Relaxed structures from a DFT study of an Al vacancy near the interface of Si3N4 on the polar faces of Al0.25Ga0.75N

They can include metastable forms and reference structures, such as a clean host or a free molecule. Learned potentials proposed many of the starting structures, and made any amorphous part.

A periodic cell (Al19Ga55H21N146Si50, charge +1), relaxed in r2SCAN:
291
Lattice="11.4786 0 0 -0.4415 11.4701 0 -0.3003 -0.2072 23.7841" pbc="T T T"
H 7.279 10.333 0.005
N 10.2 1.201 0.469
N 0.041 6.632 0.533
N 9.173 4.408 0.678
N 6.988 1.982 0.786
N 3.832 2.716 0.832
N 0.748 3.524 0.837
N 6.09 5.026 0.762
N 2.131 8.9 0.822
N 10.562 9.682 0.801
N 4.303 11.08 0.772
N 8.306 7.369 0.91
N 5.242 8.046 0.895
N 1.641 0.427 0.954
N 3.096 5.801 0.954
N 7.471 10.428 0.99
Ga 8.742 2.502 1.249
Ga 10.137 7.862 1.334
Al 9.251 10.968 1.312
Ga 6.539 0.273 1.425
Ga 3.379 0.896 1.445
Al 0.391 1.692 1.363
Ga 5.688 3.194 1.408
Ga 10.947 4.876 1.404
Ga 7.837 5.575 1.45
Al 4.78 6.276 1.442
Ga 1.777 7.059 1.369
Al 0.836 10.177 1.396
Ga 2.571 4.078 1.466
Ga 6.991 8.637 1.527
Ga 3.904 9.333 1.501
N 8.79 2.517 3.248
N 9.233 10.942 3.224
N 0.361 1.755 3.269
N 10.964 4.847 3.31
N 4.812 6.324 3.35
N 1.741 7.103 3.344
N 10.109 7.846 3.288
N 0.863 10.09 3.294
N 6.53 0.207 3.361
N 3.487 0.95 3.377
N 5.66 3.32 3.358
N 2.577 4.056 3.401
N 7.821 5.552 3.368
N 6.955 8.622 3.426
N 3.897 9.322 3.423
Ga 1.685 0.444 3.933
Ga 10.097 1.242 3.943
Ga 6.997 2.01 3.938
Al 3.041 5.831 3.934
Ga 10.555 9.654 3.931
Ga 3.903 2.746 3.996
Ga 0.801 3.52 3.972
Ga 9.199 4.291 3.954
Al 6.083 5.062 3.979
Ga -0.028 6.613 3.998
Ga 8.331 7.353 3.978
Al 5.218 8.086 4.012
Al 2.138 8.858 3.998
Ga 7.458 10.435 3.963
Ga 4.345 11.124 4.064
N 5.364 7.967 5.838
N 1.912 8.779 5.821
N 1.692 0.465 5.898
N 10.104 1.235 5.894
N 7.017 1.984 5.904
N 3.885 2.772 5.934
N 0.773 3.54 5.924
N 9.251 4.304 5.901
N 6.107 5.024 5.864
N 2.993 5.84 5.853
N -0.046 6.531 5.943
N 8.362 7.359 5.912
N 10.52 9.665 5.879
N 7.433 10.461 5.916
N 4.435 11.373 5.931
Al 6.58 0.231 6.54
Ga 8.779 2.511 6.516
Ga 5.669 3.248 6.535
Ga 2.561 4.058 6.533
Al 10.976 4.793 6.527
Ga 7.871 5.565 6.492
Ga 4.762 6.318 6.53
Al 1.711 7.086 6.503
Ga 10.134 7.878 6.525
Ga 6.987 8.653 6.509
Ga 9.213 10.925 6.542
Ga 3.447 0.96 6.573
Ga 0.389 1.736 6.564
Ga 0.843 10.146 6.556
N 6.557 0.221 8.445
N 10.993 4.785 8.425
N 7.83 5.554 8.433
N 1.725 7.085 8.393
N 3.421 1.012 8.541
N 0.423 1.7 8.54
N 8.768 2.504 8.46
N 5.633 3.279 8.498
N 2.61 4.008 8.496
N 4.827 6.301 8.486
N 10.117 7.911 8.473
N 6.964 8.626 8.451
N 0.842 10.201 8.532
N 9.217 10.919 8.496
N 3.927 9.338 8.646
Ga 9.201 4.313 9.029
Al 6.112 5.028 9.046
Ga -0.039 6.598 9.028
Ga 8.327 7.358 9.008
Al 5.246 8.074 9.006
Ga 4.321 11.151 9.022
Ga 10.093 1.236 9.113
Ga 6.991 2.003 9.088
Al 3.9 2.763 9.105
Ga 0.841 3.516 9.137
Ga 3.022 5.816 9.095
Ga 2.138 8.855 9.092
Ga 7.438 10.403 9.079
Al 1.722 0.454 9.18
Ga 10.561 9.693 9.184
N 6.136 4.997 10.945
N 8.352 7.378 10.923
N 5.231 8.067 10.918
N 3.907 2.767 11.017
N 9.195 4.311 10.955
N -0.019 6.636 10.955
N 7.444 10.405 11.043
N 4.274 11.054 11.019
N 1.7 0.458 11.123
N 10.075 1.295 11.062
N 7.045 1.982 11.065
N 0.82 3.495 11.145
N 2.969 5.837 11.051
N 2.162 8.796 11.089
N 10.562 9.754 11.212
Ga 10.964 4.864 11.527
Ga 4.791 6.263 11.549
Ga 6.491 0.166 11.562
Al 8.791 2.578 11.578
Ga 5.682 3.232 11.626
Ga 7.867 5.621 11.576
Ga 10.102 7.9 11.599
Ga 6.994 8.594 11.557
Al 3.926 9.25 11.553
Ga 3.492 0.971 11.704
Al 0.353 1.709 11.666
Al 1.665 7.063 11.672
Ga 9.14 11.021 11.749
Ga 2.602 4.056 11.774
Ga 0.941 10.111 11.867
H 0.222 1.522 13.245
H 3.853 1.166 13.31
N 6.111 0.001 13.394
N 8.931 2.945 13.388
N 10.781 5.2 13.458
N 8.065 5.774 13.498
N 5.002 6.107 13.456
N 9.989 7.816 13.497
N 6.976 8.288 13.451
N 4.051 8.685 13.542
N 1.395 7.137 13.553
N 5.575 3.148 13.73
N 2.957 4.274 13.675
N 9.018 -0.01 13.805
N 1.563 9.818 13.82
H -0.032 4.53 13.874
Si 9.135 4.565 13.937
H 4.251 9.625 13.922
H 6.55 3.383 13.953
Si 8.391 7.418 14.007
Si 5.483 7.625 14.037
Si -0.224 6.836 14.119
Si 4.576 4.653 14.221
H 0.435 2.655 14.295
Si 2.385 8.34 14.31
Si 5.555 1.327 14.399
H 9.32 10.966 14.353
Si 6.955 11.165 14.478
Si 8.827 1.713 14.555
N 0.537 3.39 15.01
N 7.231 1.369 15.112
Si 2.147 3.915 15.139
Si 0.883 10.595 15.111
N 1.514 0.8 15.369
N 10.659 10.644 15.534
N 9.184 4.321 15.607
N 3.342 2.752 15.716
N 8.459 7.857 15.715
N 4.64 0.462 15.75
N 10.075 1.834 15.769
N 5.681 7.651 15.751
N 6.573 10.17 15.784
N -0.39 6.791 15.872
Si 10.596 3.456 16.032
N 4.712 4.833 15.951
N 2.803 8.043 16.005
Si -0.118 0.805 16.132
Si 3.009 1.172 16.131
H 9.027 5.118 16.21
N 1.944 5.263 16.255
Si 7.028 8.583 16.295
Si 4.367 7.929 16.747
Si 4.538 3.346 16.842
Si 9.799 7.585 16.752
N 1.275 10.021 16.751
Si 5.261 10.867 16.77
H 6.407 2.049 16.913
Si 0.486 5.753 17.011
Si 3.441 5.399 17.059
Si -0.376 10.198 17.155
N 4.232 9.58 17.377
N 11.065 4.207 17.471
Si 2.498 9.163 17.454
N 5.681 2.347 17.571
H 6.808 6.042 17.691
N 2.586 1.353 17.781
N 10.293 8.915 17.797
N -0.15 0.318 17.861
N 9.396 6.434 17.946
N 6.846 0.119 18.025
N 4.053 6.704 17.954
N 7.075 8.765 18.007
N 3.487 4.001 18.05
H 1.984 0.634 18.158
N 0.601 6.745 18.446
H 8.737 2.138 18.512
Si 7.924 5.989 18.649
Si 7.366 10.358 18.733
Si 2.664 2.728 18.795
Si 10.056 3.883 18.912
Si 5.909 1.27 19.011
N 9.637 2.204 18.983
N 8.352 4.426 19.197
Si 10.563 6.511 19.23
N 2.104 8.846 19.188
Si 10.354 0.683 19.279
N 8.972 10.67 19.358
Si 10.104 9.296 19.498
Si 6.499 8.125 19.574
Si 4.273 6.28 19.679
N 4.974 -0.067 19.807
N 1.295 3.025 19.827
Si 1.602 7.266 19.795
N 10.93 4.975 19.935
N 3.811 2.299 19.972
N 5.421 4.902 20.012
N 2.563 5.857 20.128
N 7.496 6.862 20.102
N 4.89 7.923 20.127
N 6.395 2.476 20.223
N 9.897 7.77 20.176
N 6.635 9.755 20.172
Si 7.11 4.042 20.295
N 2.136 0.319 20.357
Si 1.713 10.062 20.431
Si 1.126 4.652 20.471
N -0.032 9.886 20.452
Si 3.769 0.738 20.648
Si 4.89 3.371 20.608
Si 4.778 9.735 20.658
Si 1.119 1.59 20.909
N 10.982 0.932 20.998
H -0.393 10.697 20.971
Si 8.691 7.373 21.327
N 0.701 7.366 21.412
H 0.164 8.233 21.375
N 3.132 9.879 21.527
Si 7.258 10.096 21.771
N 8.361 0.287 22.009
N 7.345 4.317 22.032
N 0.778 4.827 22.186
N 9.545 6.026 22.213
N 8.205 8.75 22.172
H 7.556 0.833 22.338
N 4.068 0.941 22.326
N 4.501 3.648 22.264
N 5.526 10.148 22.258
Si 9.801 1.256 22.376
N 1.66 2.286 22.4
N 10.106 3.037 22.375
H 5.468 6.137 22.388
Si -0.166 6.241 22.502
Si 8.954 4.403 22.691
Si 5.765 4.748 22.796
Si 4.048 10.827 22.81
Si 3.422 2.41 22.897
Si 0.363 3.348 22.898
H 1.916 8.67 23.585
H 10.192 9.443 23.562
H 7.951 7.312 23.683
H 4.968 7.906 23.659

A periodic cell (Al19Ga55H21N146Si50, charge +2, net moment 1 μB), relaxed in r2SCAN:
291
Lattice="11.4786 0 0 -0.4415 11.4701 0 -0.3003 -0.2072 23.7841" pbc="T T T"
H 7.304 10.238 0.004
N 10.181 1.172 0.476
N 0.027 6.588 0.536
N 9.164 4.369 0.685
N 6.98 1.945 0.79
N 3.825 2.676 0.835
N 0.742 3.486 0.84
N 6.085 4.971 0.778
N 2.094 8.84 0.795
N 10.54 9.639 0.8
N 4.287 11.038 0.774
N 1.609 0.38 0.919
N 3.091 5.745 0.93
N 8.296 7.316 0.913
N 5.243 7.977 0.879
N 7.464 10.374 0.992
Ga 8.733 2.46 1.248
Ga 10.132 7.814 1.325
Al 9.242 10.931 1.308
Ga 6.55 0.233 1.364
Ga 3.321 0.867 1.382
Al 0.383 1.646 1.35
Ga 5.675 3.141 1.415
Ga 10.939 4.831 1.404
Al 4.752 6.203 1.437
Ga 1.775 6.985 1.359
Ga 3.874 9.237 1.398
Al 0.817 10.143 1.378
Ga 2.566 4.047 1.468
Ga 7.826 5.522 1.458
Ga 6.986 8.58 1.519
N 9.206 10.894 3.228
N 0.343 1.702 3.271
N 8.755 2.455 3.271
N 10.947 4.787 3.317
N 1.725 7.037 3.338
N 10.095 7.791 3.283
N 0.84 10.035 3.28
N 6.51 0.137 3.372
N 3.464 0.887 3.384
N 5.643 3.246 3.381
N 2.573 3.978 3.42
N 7.807 5.491 3.379
N 4.809 6.256 3.352
N 6.943 8.564 3.424
N 3.873 9.228 3.365
Ga 4.31 11.033 3.659
Ga 1.648 0.38 3.919
Ga 10.079 1.194 3.943
Al 3.028 5.764 3.915
Ga 10.535 9.599 3.916
Ga 6.97 1.945 3.967
Ga 3.891 2.68 4.024
Ga 0.789 3.466 3.971
Ga 9.185 4.23 3.958
Al 6.071 4.992 3.982
Ga -0.039 6.556 3.99
Ga 8.327 7.289 3.965
Al 5.211 8.006 3.961
Al 2.091 8.789 3.989
Ga 7.454 10.368 3.968
N 2.989 5.762 5.843
N 5.384 7.891 5.804
N 1.949 8.749 5.804
N 1.672 0.41 5.895
N 10.076 1.188 5.899
N 0.764 3.491 5.929
N 9.223 4.228 5.91
N 6.091 4.942 5.872
N -0.05 6.483 5.94
N 8.353 7.298 5.901
N 10.491 9.622 5.865
N 7.406 10.404 5.924
N 6.912 1.802 5.95
N 3.885 2.588 5.976
Ga 8.726 2.435 6.526
Ga 2.557 3.98 6.531
Al 10.965 4.751 6.522
Ga 7.86 5.507 6.49
Ga 4.746 6.237 6.512
Al 1.719 7.061 6.461
Ga 10.132 7.832 6.509
Ga 7.024 8.596 6.495
Ga 0.822 10.078 6.509
Ga 9.207 10.882 6.545
Ga 0.362 1.7 6.567
Ga 5.648 3.17 6.569
Al 6.574 0.056 6.708
Ga 3.354 0.835 6.718
N 4.273 10.527 6.975
N 4.064 9.672 8.155
N 11.006 4.809 8.422
N 7.83 5.567 8.428
N 1.768 7.147 8.363
N 6.998 8.662 8.431
N 0.414 1.719 8.542
N 8.772 2.524 8.465
N 5.627 3.309 8.526
N 2.612 4.041 8.497
N 4.825 6.376 8.462
N 10.127 7.921 8.457
N 0.84 10.243 8.497
N 9.226 10.93 8.499
N 6.596 0.281 8.564
N 3.391 1.073 8.635
Al 5.263 8.18 8.903
Ga 9.213 4.335 9.026
Al 6.109 5.076 9.045
Ga -0.013 6.63 9.008
Ga 8.341 7.366 9.001
Ga 2.17 8.952 8.982
Ga 10.091 1.25 9.124
Ga 7.017 2.07 9.143
Al 3.891 2.821 9.149
Ga 0.84 3.535 9.137
Ga 3.027 5.855 9.08
Ga 7.474 10.422 9.136
Al 1.69 0.482 9.218
Ga 10.571 9.7 9.176
Ga 4.349 11.326 9.198
N 5.193 8.156 10.822
N 6.13 5.045 10.944
N -0.008 6.672 10.933
N 8.346 7.406 10.91
N 9.202 4.338 10.951
N 2.971 5.868 11.041
N 2.209 8.851 10.998
N 1.682 0.484 11.133
N 10.074 1.316 11.069
N 7.05 2.027 11.107
N 3.911 2.803 11.05
N 0.825 3.523 11.148
N 7.45 10.434 11.078
N 4.272 11.098 11.079
N 10.572 9.773 11.199
Ga 10.971 4.902 11.52
Ga 4.789 6.327 11.518
Ga 6.978 8.616 11.537
Ga 6.503 0.205 11.623
Al 8.804 2.61 11.596
Ga 5.684 3.277 11.646
Ga 7.872 5.648 11.575
Al 1.676 7.118 11.634
Ga 10.102 7.924 11.589
Al 3.93 9.301 11.595
Al 0.346 1.739 11.681
Ga 3.459 1.009 11.767
Ga 2.607 4.089 11.764
Ga 0.952 10.133 11.847
Ga 9.157 11.042 11.778
H 3.696 1.163 13.335
H 0.219 1.565 13.259
N 6.12 0.034 13.442
N 8.956 2.97 13.398
N 10.785 5.232 13.445
N 4.984 6.139 13.441
N 6.968 8.294 13.424
N 8.062 5.79 13.496
N 1.406 7.16 13.524
N 9.989 7.84 13.482
N 4.06 8.713 13.534
N 2.993 4.274 13.703
N 9.047 0.014 13.813
N 5.601 3.172 13.768
N 1.573 9.836 13.798
H -0.028 4.562 13.861
Si 9.145 4.593 13.94
H 4.262 9.65 13.926
H 6.582 3.418 13.961
Si 8.391 7.438 13.996
Si 5.485 7.652 14.038
Si -0.217 6.866 14.106
Si 4.621 4.688 14.242
H 0.45 2.695 14.288
Si 2.389 8.357 14.308
H 9.349 10.992 14.369
Si 5.665 1.367 14.466
Si 6.988 11.197 14.498
Si 8.867 1.741 14.57
N 0.542 3.438 14.998
Si 0.897 10.614 15.095
N 7.295 1.403 15.166
Si 2.131 3.972 15.17
N 1.539 0.821 15.36
N 10.675 10.671 15.524
N 9.196 4.348 15.608
N 3.325 2.813 15.736
N 5.687 7.674 15.746
N 8.461 7.878 15.702
N 4.672 0.525 15.762
N 10.114 1.862 15.774
N 6.59 10.192 15.79
N -0.383 6.818 15.86
Si 10.608 3.488 16.034
N 4.735 4.869 15.963
N 2.814 8.058 15.994
Si -0.091 0.825 16.137
Si 3.035 1.195 16.112
H 9.034 5.139 16.219
N 1.951 5.31 16.262
Si 7.036 8.602 16.298
Si 9.799 7.603 16.745
Si 4.375 7.957 16.744
N 1.284 10.031 16.733
Si 5.275 10.89 16.78
H 6.454 2.102 16.941
Si 4.577 3.389 16.862
Si 0.482 5.788 17.015
Si 3.448 5.436 17.068
Si -0.365 10.21 17.146
Si 2.504 9.181 17.45
N 4.237 9.607 17.366
N 11.081 4.234 17.469
N 5.71 2.389 17.584
H 6.811 6.05 17.684
N 2.601 1.382 17.762
N 10.295 8.931 17.787
N -0.126 0.33 17.86
N 9.397 6.448 17.936
N 6.851 0.138 18.03
N 3.491 4.02 18.041
N 4.064 6.733 17.958
N 7.077 8.777 18.007
H 1.945 0.686 18.096
N 0.596 6.769 18.447
H 8.747 2.149 18.506
Si 7.926 5.999 18.643
Si 7.371 10.372 18.734
Si 2.67 2.743 18.797
Si 10.062 3.897 18.91
Si 5.916 1.284 19.022
N 9.651 2.216 18.968
N 8.355 4.436 19.193
Si 10.559 6.524 19.231
N 2.108 8.858 19.18
Si 10.364 0.694 19.274
N 8.978 10.684 19.348
Si 10.106 9.305 19.494
Si 6.503 8.133 19.574
Si 4.276 6.296 19.689
N 4.98 -0.059 19.807
N 1.299 3.034 19.817
Si 1.6 7.278 19.798
N 10.929 4.988 19.933
N 3.824 2.305 19.962
N 5.417 4.908 20.014
N 2.563 5.867 20.119
N 7.493 6.864 20.098
N 4.894 7.935 20.131
N 6.403 2.484 20.233
N 9.89 7.781 20.174
N 6.639 9.764 20.169
N 2.141 0.329 20.337
Si 7.114 4.052 20.296
N -0.029 9.892 20.446
Si 1.712 10.072 20.421
Si 1.121 4.659 20.472
Si 3.771 0.743 20.642
Si 4.897 3.374 20.616
Si 4.78 9.741 20.653
Si 1.124 1.596 20.902
N 10.986 0.937 20.992
H -0.39 10.701 20.97
Si 8.686 7.375 21.326
N 0.698 7.365 21.418
H 0.157 8.23 21.381
N 3.129 9.879 21.518
Si 7.255 10.1 21.769
N 8.359 0.287 22.001
N 7.344 4.311 22.037
N 0.771 4.819 22.184
N 9.535 6.021 22.214
N 8.196 8.75 22.178
H 7.551 0.842 22.306
N 4.061 0.934 22.327
N 4.503 3.636 22.27
N 5.524 10.149 22.259
Si 9.8 1.25 22.369
N 1.667 2.29 22.39
N 10.106 3.026 22.38
H 5.472 6.117 22.419
Si -0.174 6.227 22.499
Si 8.952 4.391 22.693
Si 5.765 4.723 22.811
Si 4.036 10.816 22.796
Si 3.416 2.405 22.894
Si 0.367 3.338 22.898
H 4.99 7.799 23.641
H 1.844 8.595 23.556
H 10.16 9.403 23.561
H 7.942 7.237 23.684

A periodic cell (Al19Ga55H21N146Si50, charge +3), relaxed in r2SCAN:
291
Lattice="11.4786 0 0 -0.4415 11.4701 0 -0.3003 -0.2072 23.7841" pbc="T T T"
H 7.293 10.247 0.033
N 10.18 1.211 0.475
N 0.028 6.637 0.537
N 9.165 4.417 0.681
N 6.981 2.003 0.828
N 3.818 2.732 0.832
N 0.738 3.535 0.836
N 6.077 5.045 0.775
N 2.101 8.898 0.801
N 10.544 9.685 0.796
N 4.292 11.086 0.79
N 8.286 7.384 0.932
N 5.243 8.045 0.912
N 1.612 0.43 0.955
N 3.104 5.818 0.99
N 7.459 10.413 1.018
Ga 8.752 2.513 1.213
Ga 6.548 0.282 1.345
Al 0.379 1.701 1.334
Ga 10.131 7.862 1.311
Al 9.245 10.977 1.29
Ga 3.331 0.923 1.362
Ga 5.667 3.219 1.379
Ga 2.556 4.108 1.441
Ga 10.941 4.888 1.384
Ga 7.827 5.578 1.432
Ga 1.766 7.051 1.356
Ga 3.871 9.299 1.422
Al 0.817 10.188 1.373
Al 4.765 6.284 1.462
Ga 6.971 8.628 1.569
N 8.781 2.528 3.245
N 9.219 10.948 3.221
N 0.341 1.771 3.261
N 10.954 4.855 3.305
N 1.718 7.118 3.344
N 10.091 7.849 3.285
N 0.838 10.09 3.281
N 6.524 0.215 3.389
N 3.465 0.975 3.389
N 5.645 3.351 3.361
N 2.564 4.068 3.405
N 7.812 5.559 3.368
N 4.819 6.386 3.423
N 3.862 9.327 3.396
N 6.918 8.626 3.498
Ga 4.315 11.132 3.662
Ga 1.641 0.441 3.857
Ga 10.083 1.254 3.912
Ga 6.992 2.051 3.874
Ga 0.789 3.533 3.943
Ga 9.197 4.302 3.926
Al 3.024 5.854 3.893
Ga 10.542 9.649 3.909
Ga 7.474 10.436 3.938
Ga 3.893 2.787 3.955
Al 6.079 5.09 3.975
Ga -0.037 6.617 3.981
Ga 8.333 7.343 3.958
Al 5.173 8.142 4.044
Al 2.082 8.858 4.01
N 2.999 5.866 5.843
N 1.999 8.804 5.825
N 1.647 0.455 5.859
N 10.074 1.236 5.879
N 6.988 1.991 5.872
N 3.899 2.773 5.912
N 0.771 3.542 5.912
N 9.246 4.314 5.888
N 6.094 5.075 5.869
N -0.044 6.528 5.94
N 8.347 7.351 5.903
N 10.523 9.653 5.866
N 7.468 10.452 5.904
N 5.156 8.254 6.044
Ga 8.792 2.549 6.505
Ga 5.671 3.282 6.539
Ga 2.536 4.109 6.517
Al 10.976 4.8 6.513
Ga 7.876 5.559 6.502
Al 1.707 7.132 6.458
Ga 10.149 7.867 6.516
Ga 7.113 8.659 6.54
Ga 0.862 10.095 6.508
Ga 9.285 10.918 6.539
Al 6.914 0.323 6.612
Ga 3.159 1.214 6.63
Ga 0.328 1.759 6.55
Ga 4.737 6.297 6.563
N 4.542 9.356 6.703
N 4.39 9.3 7.967
N 6.575 0.218 8.407
N 8.766 2.488 8.443
N 11.002 4.761 8.41
N 7.842 5.533 8.434
N 1.753 7.075 8.374
N 3.425 0.981 8.488
N 0.427 1.683 8.515
N 5.642 3.26 8.485
N 2.618 3.99 8.474
N 4.842 6.253 8.49
N 10.145 7.898 8.466
N 7.035 8.601 8.453
N 0.848 10.182 8.507
N 9.222 10.916 8.487
Ga 9.214 4.295 9.046
Ga -0.048 6.549 9.033
Ga 8.383 7.313 9.037
Al 5.364 7.958 9.02
Ga 4.35 11.155 8.979
Ga 10.096 1.231 9.13
Ga 7.004 2.021 9.125
Al 3.918 2.771 9.124
Al 6.137 4.991 9.075
Ga 3.029 5.788 9.123
Ga 7.47 10.381 9.126
Al 1.696 0.426 9.188
Ga 0.848 3.498 9.151
Ga 1.861 8.756 9.212
Ga 10.53 9.684 9.214
N -0.004 6.62 10.947
N 8.356 7.359 10.929
N 5.215 8.071 10.866
N 4.275 10.997 10.896
N 3.911 2.735 10.999
N 9.202 4.295 10.955
N 6.138 4.973 10.954
N 2.973 5.814 11.047
N 1.683 0.427 11.076
N 10.071 1.28 11.059
N 7.043 1.963 11.063
N 0.825 3.472 11.136
N 2.179 8.782 11.076
N 7.439 10.397 11.052
N 10.561 9.739 11.214
Ga 6.465 0.149 11.587
Al 8.795 2.566 11.601
Ga 10.971 4.844 11.557
Ga 7.869 5.6 11.61
Ga 4.791 6.243 11.571
Ga 10.109 7.879 11.626
Ga 6.998 8.576 11.572
Al 3.942 9.239 11.592
Ga 3.47 0.933 11.687
Al 0.354 1.687 11.671
Ga 5.672 3.207 11.67
Al 1.675 7.02 11.713
Ga 2.605 4.026 11.812
Ga 9.136 11.018 11.807
Ga 0.932 10.115 11.924
H 3.654 1.015 13.245
H 0.24 1.451 13.237
N 6.083 0.01 13.406
N 8.944 2.936 13.393
N 6.976 8.271 13.441
N 10.794 5.191 13.465
N 8.074 5.761 13.509
N 5.009 6.103 13.454
N 9.992 7.809 13.503
N 4.057 8.688 13.527
N 1.39 7.147 13.554
N 5.574 3.129 13.73
N 2.95 4.272 13.663
N 9.03 -0.026 13.798
N 1.568 9.827 13.808
H -0.02 4.522 13.9
H 4.258 9.622 13.927
H 6.547 3.384 13.95
Si 9.146 4.556 13.957
Si 8.394 7.409 14.022
Si -0.217 6.833 14.138
Si 5.487 7.613 14.051
Si 4.551 4.653 14.228
H 0.448 2.635 14.318
Si 2.383 8.338 14.324
H 9.326 10.954 14.37
Si 5.627 1.339 14.477
Si 6.956 11.162 14.476
Si 8.849 1.711 14.576
N 0.547 3.387 15.009
N 7.271 1.364 15.139
Si 2.169 3.896 15.136
Si 0.892 10.604 15.113
N 1.529 0.804 15.376
N 10.666 10.647 15.527
N 9.195 4.308 15.619
N 3.374 2.739 15.708
N 8.459 7.855 15.716
N 4.662 0.466 15.765
N 10.099 1.83 15.771
N 5.684 7.655 15.754
N 6.582 10.169 15.782
N 4.708 4.839 15.95
N -0.389 6.787 15.877
Si 10.615 3.452 16.046
N 2.81 8.049 15.998
Si -0.097 0.803 16.145
Si 3.023 1.18 16.149
H 9.026 5.096 16.231
N 1.946 5.256 16.248
Si 7.031 8.585 16.306
N 1.277 10.011 16.742
Si 9.798 7.582 16.76
Si 4.368 7.93 16.753
Si 5.268 10.862 16.783
H 6.434 2.078 16.947
Si 4.538 3.348 16.85
Si 0.496 5.749 17.019
Si 3.438 5.398 17.061
Si -0.374 10.191 17.151
N 4.239 9.578 17.386
N 11.073 4.209 17.48
Si 2.505 9.169 17.459
N 5.696 2.37 17.591
H 6.799 6.047 17.704
N 2.597 1.352 17.796
N 10.29 8.914 17.797
N -0.145 0.31 17.862
N 9.389 6.431 17.949
N 6.846 0.12 18.033
N 4.047 6.708 17.956
N 7.074 8.768 18.014
N 3.488 4.007 18.059
H 2.036 0.616 18.199
N 0.598 6.75 18.449
H 8.738 2.143 18.504
Si 7.918 5.994 18.659
Si 7.366 10.361 18.74
Si 2.66 2.737 18.798
Si 10.055 3.888 18.92
Si 5.916 1.276 19.017
N 9.636 2.206 18.978
N 8.348 4.43 19.209
Si 10.557 6.516 19.233
N 2.101 8.856 19.193
Si 10.353 0.684 19.271
N 8.97 10.672 19.363
Si 10.102 9.299 19.5
Si 6.49 8.127 19.578
Si 4.264 6.285 19.682
N 4.973 -0.056 19.824
N 1.283 3.032 19.824
Si 1.598 7.274 19.797
N 10.92 4.984 19.945
N 3.788 2.316 20.002
N 5.417 4.912 20.031
N 2.556 5.865 20.134
N 7.488 6.867 20.113
N 4.882 7.931 20.133
N 6.388 2.479 20.244
N 9.89 7.776 20.18
N 6.629 9.758 20.18
Si 7.1 4.049 20.298
N 2.133 0.324 20.372
Si 1.704 10.069 20.436
Si 1.12 4.662 20.467
N -0.038 9.893 20.457
Si 4.884 3.38 20.615
Si 3.763 0.751 20.655
Si 4.773 9.737 20.659
Si 1.117 1.603 20.905
N 10.977 0.943 20.997
H -0.399 10.704 20.974
Si 8.681 7.385 21.328
N 0.699 7.381 21.422
H 0.156 8.245 21.376
N 3.127 9.88 21.54
Si 7.251 10.103 21.773
N 8.354 0.295 22.007
N 7.333 4.33 22.045
H 7.534 0.871 22.225
N 0.772 4.84 22.189
N 9.534 6.042 22.226
N 8.195 8.757 22.198
N 4.055 0.949 22.346
Si 9.794 1.27 22.345
N 4.5 3.662 22.278
N 5.523 10.154 22.278
N 1.653 2.302 22.401
N 10.093 3.047 22.381
H 5.46 6.169 22.405
Si -0.174 6.251 22.487
Si 8.946 4.42 22.68
Si 5.753 4.774 22.788
Si 4.036 10.831 22.796
Si 3.407 2.433 22.881
Si 0.357 3.362 22.888
H 1.866 8.655 23.561
H 10.168 9.444 23.555
H 7.918 7.357 23.705
H 5.002 7.88 23.674
